Calculated properties

An O atom (bonded to 3 Ga; 2.76 Å from the defect) at an O vacancy holding one H (charge -1; as H on metal; the missing O was bonded to 3 Ga; nearest metals Ga at 1.5 Å, Ga at 1.7 Å, Ga at 2.1 Å, Zn at 3.6 Å and Ga at 3.6 Å) in non-crystalline Ga-Zn oxide of metal composition Ga:Zn = 2:1 was studied in HSE06 on r2SCAN geometries (remark: such values missed their lab check; a learned potential made the glass; metals trap two of the electrons), where its C_Q(¹⁷O) equals 5.98 MHz.

Within PBEsol on HSE06 geometries, Ni on Al's site in wurtzite AlN (P63mc) (charge -1, spin 1, about Cs symmetry, nucleus: Ni with 4 N at 2.01 to 2.03 Å, part of the defect and with the most spin) is found to have a spin density integrated over the atom's Voronoi cell of 1.443 electrons.

the H₂O₂ adsorption complex on clean Ni(111) (associative (non-dissociative) adsorption at 1.20 nm⁻²) was studied in r2SCAN+rVV10 (remark: at best metastable, as a reacted form is lower in r2SCAN+rVV10), where its shortest O-Ni bond length between adsorbate and surface equals 2.06 Å, its largest Δr(O–H) upon adsorption equals 0.020 Å and its largest-magnitude change in O-O bond length on adsorption (signed) equals 0.017 Å.

ZnO:Hf with compensating cation vacancies, layered hexagonal with the layers fixed flat, cation-site fractions 2.08% Hf and 2.08% vacant (unstressed, disorder represented by a single Zn₄₆HfO₄₈ quasirandom cell) was studied in HSE06 on r2SCAN+rVV10 geometries (remark: this method missed its lab check), where its calculated electronic band gap (counting any defect levels) equals 2.84 eV.

A Ga atom (bonded to 4 O; to 5 O without the defect; 3.98 Å from the defect) at an O vacancy (charge +2; the missing O was bonded to 3 Ga; nearest metals Ga at 2.4 Å, Ga at 2.5 Å, Ga at 2.7 Å, Ga at 3.1 Å and Ga at 3.7 Å) in amorphous Ga₂O₃ was studied in LAK on r2SCAN geometries (remark: such values missed their lab check; a learned potential made the glass; includes a lasting rearrangement of the glass), where its ⁷¹Ga QCC (C_Q) equals 30.5 MHz.

Within HSE06 on r2SCAN geometries, W dissolved interstitially in a-SiCN:H with 39% H (charge state q = +2, electron chemical potential at midgap, average over the cells' most stable sites) (remark: not checked against measurements; the glass is a bond-switching model; the glass settled further in some cells) is found to have a solution energy relative to an isolated W atom of -1.91 eV.

Antisite boron on the nitrogen sublattice (B_N) in hexagonal BN (at the measured lattice, charge +1, spin 1/2, about C1 symmetry, nucleus: B with 3 N at 1.44 to 1.46 Å, 3.83 Å from the atom with the most spin) was studied in HSE06 (remark: the state is in doubt; in a test radical the isotropic part was over 25% off the all-electron value), where its smallest-magnitude principal value of the ¹¹B hyperfine tensor equals 9.12 MHz, its intermediate-magnitude principal value of the ¹¹B hyperfine tensor equals 9.40 MHz, its largest-magnitude principal value of the ¹¹B hyperfine tensor equals 14.9 MHz and its core-polarization contribution to the ¹¹B isotropic hyperfine coupling constant equals -1.27 MHz.

the SiF₃-SiF₃/HF₂⁻ etch reaction (silicon cluster model, Si-Si bond breaking, aqueous) (explicit solvation by 3 further H2O, 1 mol dm⁻³ etchant, by an associative mechanism) was studied in ωB97M-V/SMD//B3LYP-D4 (remark: this method missed its lab check; the change with temperature is unreliable), where its Gibbs free energy of activation ΔG‡ at 80 °C for the greatest climb from the reactants or any previously reached minimum equals 34.9 kJ mol⁻¹ and its per-bond log10 TST rate (rate in s⁻¹) for 1 M etchant at T = 80 °C equals 7.7.

Sn on P's site in zinc-blende GaP (F-43m) (charge -1) was studied in HSE06 (partly with r2SCAN force constants) + T-matrix (remark: not checked against measurements; the defect's scattering is probably a little low; a charged defect's resonance can depend on the cell's size), where its lowest phonon resonance frequency (sharp or broad resonance) in the scattering phase shifts equals 2.3 THz.

Within r2SCAN, an O atom (bonded to 4 Zn; 3.76 Å from the defect) at interstitial H (charge -1; as H on metal; nearest metals Zn at 1.7 Å, Ga at 1.7 Å, Zn at 2.7 Å, Zn at 3.0 Å and Zn at 3.1 Å) in amorphous Ga-Zn oxide (Ga:Zn = 1:2) (remark: not checked against measurements; a learned potential made the glass; usually not the lowest form at this charge; without the cell's charged background, about 0.2 eV higher per unit of positive charge; with the core hole its sign may differ) is found to have an O 1s BE shift (initial state only) vs. mean O BE of the defect-free film of 0.60 eV and a ΔEB(O 1s, initial state) with respect to the same site in the defect-free cell of 0.25 eV.

The complex formed by antisite zinc on the gallium sublattice and silicon substituting for gallium (Zn_Ga–Si_Ga) in InGaZnO₄ (#10) (ordered-cation model, N↑ − N↓ equivalent to 1 μB at q = +1 and 0 μB at q = 0) was studied in HISS, where its generalised configuration coordinate offset ΔQ between the +1 and 0 charge states equals 3.27 amu^½ Å and its ΔR_max between charge states +1 and 0 equals 0.18 Å.

Measurements on Co (phase not stated) find a work function of 5 eV (typical literature value). the (202̄1) Co surface (#194) (unreconstructed stepped surface, (101̄0) terraces with closely spaced top two planes, edge termination second lowest in PBEsol energy, with 6-fold coordinated Co as its least coordinated atom) was studied in r2SCAN+rVV10 on rescaled PBEsol geometries (remark: not checked against measurements), where its WF equals 4.38 eV.

Sodium substituting for gallium (Na_Ga) in zinc-blende GaAs (charge -1, spin 1/2, about C3v symmetry, nucleus: Ga with 4 As at 2.45 to 2.46 Å, 4.2 Å from the atom with the most spin, mean of 3 alike) was studied in PBEsol on HSE06 geometries, where its spin density integrated over the atom's Voronoi cell equals 0.000 electrons.

Within r2SCAN+rVV10, a loss peak (mostly the O-H stretch of OH bonded to Hf) in the infrared difference spectrum (after less before, reacting groups only, field normal to the surface, 20 cm-1 line width) of the step O-H* + Ru(EtCp)(dmpd) → O-Ru(EtCp)* + Hdmpd (dmpd = 2,4-dimethylpentadienyl) on hydroxylated monoclinic HfO₂(1̄11) with terminal and bridging OH densities of 2.3 and 2.3 nm⁻² respectively (1.3 nm² per periodic cell) (remark: not checked against measurements; the product may have lower forms) is found to have an integrated IR intensity of a single line as high as the loss peak, per cell of 13 km/mol.

Within vdW-DF2, AsH₃ on pristine TiN(111) with an outermost Ti layer (coverage 1.08 per nm², reacted: split into As (on Ti) and 3 × H (on Ti), 3 As-H bonds opened) (remark: the same calculation in r2SCAN+rVV10 missed its lab check; other products may be lower) is found to have a ΔE_ads, reactive, from the gas phase (exothermic < 0) of -6.71 eV.

An O atom (bonded to 2 In and 1 Ga; 3.89 Å from the defect) at interstitial H (charge -1; as H on metal; nearest metals Zn at 1.8 Å, In at 1.8 Å, Zn at 3.2 Å, Ga at 3.4 Å and Ga at 3.7 Å) in amorphous In-Ga-Zn-O (In:Ga:Zn = 4:1:1) was studied in LAK on r2SCAN geometries (remark: such values missed their lab check; a learned potential made the glass; usually not the lowest form at this charge; includes a lasting rearrangement of the glass), where its C_Q(¹⁷O) equals 5.09 MHz.

Within TASK, a regular Si atom (as a self-trapping site) near the interface of HfO2/SiO2 on Si(001) (0.2 Å into the amorphous HfO2 from interface 2, the first interface of SiO2 with HfO2, at a site bonded to 4 O) (remark: one site in one model; shallow levels aren't counted) is found to have a single stable charge state over the full range of EF in the Si gap of 0.00 e.

Within r2SCAN, an O atom (bonded to 4 In at 2.12 to 2.38 Å) in non-crystalline In-Ga oxide of metal composition In:Ga = 2:1 (quenched, defect-free, sample ID 3) (remark: such values missed their lab check; a learned potential made the glass) is found to have a C_Q(¹⁷O) of 2.02 MHz and a quadrupole asymmetry parameter η of 0.57.

Within HSE06, a Ga vacancy near the In₀.₅Ga₀.₅As(110)/Al₂O₃ interface (depth 1.0 Å into In₀.₅Ga₀.₅As from interface 1 (top In₀.₅Ga₀.₅As(110)/Al₂O₃ interface), bonded to 3 As and 1 O) (remark: one site in one model) is found to have a net spin magnetic moment in charge state -3 of 0.00 Bohr magnetons and a d_min(O-As) across the vacancy, q = -3 of 3.12 Å.

Within rev-vdW-DF2, TaF(ad) → Ta(ad) + F(ad) on the Al-terminated Al₃Ta(110) slab pre-dosed with 9.3 C per nm² (slab cell with a surface area of 1.4 nm²) (remark: this method missed its lab check on clean surfaces' barriers; the surface itself rearranges; the layer rearranges into a lower form than its reference; the layer has a lower arrangement that the search missed; the barrier may be too high, as the path starts above the reactants' lowest state; the saddle has no imaginary mode on a rigid slab; counts from the reactant's rearranged layer; the top may be too high, as its layer is in a higher form than the reactant's; the search may have missed a lower arrangement of the layer; may include a further rebuilding of the surface; the barrier may be too low, as DFT didn't follow the whole path) is found to have a reverse activation barrier from the separately adsorbed products of 2.40 eV.

Within PBEsol, the band of the skeletal bend at N bonded to two C and Ge (mixed with the Ge-N stretch of N bonded to two C and Ge; skeletal bend at Ge bonded to three Ge and N; one mode per cell) at the reacting site after the step Hf(NMe2)4 → Hf(NMe2)3* + NMe2* on p(2×2) asymmetric-dimer phase of bare Ge(100) (1.3 nm² per periodic cell) (remark: not checked against measurements; another conformer than in r2SCAN+rVV10; the product may have lower forms) is found to have an absolute IR intensity A per cell (E-field perpendicular to the surface) of 1.1 km/mol.

Within r2SCAN+rVV10, a wurtzite Al₀.₆₇Sc₀.₃₃N(0001) capacitor with short-circuited W(110) electrodes (bcc tungsten constrained to the film's in-plane cell, ordered alloy 10 cationic layers thick with minority cations along zigzag chains, one domain, sharp interfaces) (remark: not checked against measurements) is found to have a normal component of the electric field within the film (negative if directed against the polarisation) of 2.3 MV/cm.

CO₂ over fluorinated rutile SnO₂(110) bearing F at 4.7 nm⁻² in terminal and 4.7 nm⁻² in bridging sites (associative (non-dissociative) adsorption at 0.78 nm⁻²) was studied in RPBE-D3//r2SCAN+rVV10 (remark: not checked against measurements; depends on the slab's thickness), where its Ead (negative values indicate attraction to the surface) equals -0.20 eV.

the reaction Ru(hfac)2(CO)2* → Ru(hfac)(CO)2* + hfac* on Ru(0001) precovered with 5.0 O per nm² (1.59 nm² cell, hfac: hexafluoroacetylacetonate) was studied in rev-vdW-DF2 (remark: this method missed its lab check on clean surfaces' barriers; the barrier may be too high, as the path starts above the reactants' lowest state; the clean surface was searched harder than the layer; DFT didn't follow the whole path; the clean surface's value is doubtful; it binds differently on the clean surface), where its ΔETS relative to the clean surface (gas-phase reference for both) equals 1.07 eV.